DFT results

According to HSE06, Dy$_3$NS$_3$ (Pnma, no. 62) (remark: 4f levels left out) has a calculated minimum direct energy gap of 2.27 eV.
According to HSE06, Cs$_2$GaBSe$_4$ (C2, no. 5) has a calculated minimum direct energy gap of 3.56 eV and a calculated band gap with SOC of 3.31 eV.
At the HSE06 level, BaAg$_2$GeSe$_3$S (P1, no. 1) shows a calculated minimum direct energy gap of 1.13 eV and a calculated band gap with SOC of 1.13 eV.
As measured, AgSbSe2 (Fm-3m) has a band gap of 0.58 eV (298 K). According to r2SCAN+rVV10, AgSbSe$_2$ (Pnma, no. 62) has a calculated minimum direct energy gap of 1.18 eV and a calculated band gap with SOC of 1.09 eV.
At the HSE06 level, C$_9$H$_{12}$N$_2$O$_2$S (P2$_1$, no. 4) shows a calculated minimum direct energy gap of 5.36 eV and a calculated band gap with SOC of 5.19 eV.
At the HSE06 level, KFeF3 (Cmmm) shows a calculated minimum direct energy gap of 3.87 eV.
At the HSE06 level, C$_{14}$H$_{16}$N$_2$O$_2$S (P$\bar{1}$, no. 2) shows a calculated minimum direct energy gap of 3.85 eV and a calculated band gap with SOC of 3.77 eV.
According to GW (G0W0 from r2SCAN), Cd2SnO4 (Pbam) has a calculated minimum direct energy gap of 2.20 eV, a QP renormalization factor Z$_{VBM}$ of 0.76, a Z$_{CBM}$ of 0.83 and a calculated smallest same-k valence-to-conduction gap with SOC of 2.20 eV.
According to HSE06, CaCrIrO6 (P-31c) has a calculated minimum direct energy gap of 1.32 eV.
At the HSE06 level, C$_2$H$_5$O$_5$P (P2$_1$2$_1$2$_1$, no. 19) shows a calculated minimum direct energy gap of 7.29 eV and a calculated band gap with SOC of 7.25 eV.
At the GW (G0W0 from r2SCAN) level, Te$_2$Se (P6$_3$mc, no. 186) shows a calculated minimum direct energy gap of 0.75 eV, a QP renormalization factor Z$_{VBM}$ of 0.74, a Z$_{CBM}$ of 0.76, a calculated band gap with SOC of 0.34 eV and a calculated smallest same-k valence-to-conduction gap with SOC of 0.41 eV.
At the HSE06 level, SrLa$_2$PtO$_5$ (P4/mbm, no. 127) shows a calculated minimum direct energy gap of 4.16 eV, a calculated band gap with SOC of 3.66 eV and a calculated smallest same-k valence-to-conduction gap with SOC of 3.87 eV.